rhombohedral Mg$_{2}$YCu$_{2}$Ge$_{2}$ (R$\bar{3}$m)
functional: LDA
remark: doubtful: it includes the strain energy of another functional's geometry
ΔE$_{f}$: -0.38 eV/atom

cubic V$_{3}$Mn (Fm$\bar{3}$m)
functional: MVS
DOS near E$_{F}$ (about ±0.2 eV): 1.031 states/eV per atom
average Fermi velocity: 3.974 10⁵ m/s

monoclinic NaGeSbO$_{5}$ (C2/c), S atom occupying an O lattice site (site 2 of 3), 1/20 substitution
functional: N12
remark: doubtful: it includes the strain energy of another functional's geometry
energy of substitution: 3.09 eV

rhombohedral MgTi$_{3}$O$_{6}$ (R$\bar{3}$), (11$\bar{2}$0)-oriented surface, 5.2 Å thick
functional: HISS
E$_{vac}$ − E$_{CBM}$: 3.12 eV

tetragonal SrNiGa$_{3}$ (I4mm), neutral B interstitial, vs. pure elements, 25 atoms/cell
functional: SevenNet-l3i5 (machine-learned potential)
energy of formation: 1.84 eV

monoclinic NaMn$_{3}$O$_{6}$ (C2/m)
functional: SOGGA
magnetic moment: 0.80 μB per atom

triclinic CdHg$_{5}$Te$_{6}$ (P1)
functional: HSE06
calculated electronic gap between occupied and empty levels: 0.118 eV

Sc4P3Se (Pm-3m)
functional: HSE06
calculated energy band gap: 0.00 eV